Computed values

* Fe2Co2Ge, (0001) surface slab, ~12 Å thick, indexed on the ordered crystal's axes: DFT (PBEsol) lattice parameter a 3.953 angstrom, mean nearest-neighbour distance 2.368 angstrom, thickness t measured between outermost atomic centres 11.18 angstrom
* Mg3HfPd4 [No. 123], (110) face, 4.6-Å-thick slab: PET-OMat-S (machine-learned potential) surface formation energy 1.11 J m⁻²
* Ti2TaMo2 [No. 166], (0001) face, 13.9-Å-thick slab: LDA (VWN) (remark: doubtful: it includes the strain energy of another functional's geometry) surface formation energy 2.56 J m⁻²
* Y2CN2O2 [P-3m1], (11-20) surface, 9.2 Å film: MVS E_vac − E_CBM 0.87 eV
* NaHgSe [No. 12], neutral mercury vacancy (VHg), supercell size: 24 atoms, reference: pure elements: DFT (PBEsol) (remark: doubtful: the cell, or its vacuum, may be too small for this result) E_form 0.91 eV
* ScMn2Al5 [No. 139], neutral scandium vacancy (VSc), 32-atom supercell: r2SCAN meta-GGA average nearest-neighbor outward relaxation at the defect site -0.061 angstrom, largest displacement magnitude among host-lattice atoms 0.140 angstrom
* IrPt2B2 [No. 12], (100) face, 12.1-Å-thick slab: WC (remark: doubtful: it includes the strain energy of another functional's geometry) surface formation energy 2.02 J m⁻²
* Ca5SbP2 [No. 69], carbon replacing phosphorus (CP), substituted fraction x = 1/8: r2SCAN meta-GGA lattice parameter a 11.08 angstrom, cell length b 11.15 angstrom, c-axis lattice parameter 13.77 angstrom, average of the 8 shortest interatomic distances from the doping site 2.798 angstrom, ΔV/V (per-atom volumes) -1.653 %